Simulation summary

| Formula | Case | Theory | Remark | Intensity-weighted band center in the harmonic approximation [cm⁻¹] |
|---|---|---|---|---|
| (101) surface of α-cristobalite SiO2 with 4.9 Q³ silanols/nm² | band of the antisymmetric C-H stretch of CH3 bonded to Si (6 modes per cell) at the reacting site before the step O-SiMe3* + Sn(NMe2)4 → O-Sn(NMe2)3* + SiMe3(NMe2) (earlier: SiMe3(NMe2) binds at O-H and loses NMe2 as HNMe2), 1.6 nm² cell | DFT-PBEsol | such values missed their lab check in r2SCAN+rVV10 | 3036 |